Calculated properties

## BaYAlTiO6 [#8]
r²SCAN results
electronic permittivity by r2SCAN: 4.85